Computed values

* Bi4Se3S3 (Pmc2_1, no. 26): r²SCAN+rVV10 electrons per atom (filled shells, Bi 6s) 1.9, band centre from the valence band top (filled shells, Bi 6s) -10.05 eV, electrons per atom (filled shells, Bi 6p) 2.3, electrons per atom (filled shells, Se 4p) 4.5, band centre from the valence band top (filled shells, Se 4p) -1.99 eV, electrons per atom (filled shells, S 3p) 4.7
* RaCaCl4 (P2/c): r²SCAN+SOC valence spin splitting 0.00 meV, valence spin splitting coefficient α 0.00 eV Å, conduction spin splitting 0.00 meV, conduction spin splitting coefficient α 0.00 eV Å
* La2Ni5Ga4 (Fmmm, no. 69): DFT (r2SCAN) bulk modulus 107 GPa
* CaMn2As2 (I4/mmm, no. 139): DFT (r2SCAN) mean Bader charge (Ca) 1.50 e, mean Bader charge (Mn) 0.72 e, mean Bader charge (As) -1.47 e
* NiIr2Se4 (Fd-3m, no. 227): DFT (r2SCAN) reflectance (450 nm) 47 %, reflectance (550 nm) 44 %, reflectance (633 nm) 41 %, reflectance (650 nm) 42 %
* LiW6CCl18 (P1, no. 1): r²SCAN+U effective density of valence states at 300 K 6.4e+20 per cm³, distance to the next valence band of its spin 0.12 eV, distance to the valence top of the other spin 0.00 eV
* Li2Pt (P6/mmm): DFT (r2SCAN) field gradient Vzz (Li) 0.05 ×10²¹ V/m², field gradient's asymmetry (Li) 0.00, quadrupole coupling size (Li) 0.048 MHz, highest NQR line (Li) 0.024 MHz
* Ba2CdPuO6 (P2_1/c, no. 14): DFT (r2SCAN) electron mass (at 14° from the normal to the ab plane) 28 m_e, electron mass (along b) 46 m_e, electron mass (at 14° from a) 47 m_e